Calculations on an O atom (bonded to 2 In, 1 Ga and 1 Zn; 3.00 Å from the defect) at interstitial H (charge +1; as a hydroxyl; nearest metals Zn at 2.6 Å, Ga at 2.7 Å, In at 2.7 Å, Zn at 2.7 Å and Zn at 2.8 Å) in a-InGaZnO4 model prepared by cooling at 270 K/ps with LAK on r²SCAN geometries (remark: such values missed their lab check; a learned potential made the glass) yield a ¹⁷O NMR quadrupolar coupling parameter C_Q of -2.50 MHz.